First-principles data

According to r²SCAN+U, Ni(NO3)2 [P21/c] has a net moment of 0.00 μB per atom.

At the r2SCAN level, ScTi₄N₄ [P-3m1] shows a net moment of 0.00 μB per atom.

At the r²SCAN+rVV10 level, Cd₂ZnTeSe₂ [P3m1] shows a net moment of 0.00 μB per atom.

At the r2SCAN level, Zr₂Ag₂Al [P-3m1] shows a net moment of 0.00 μB per atom.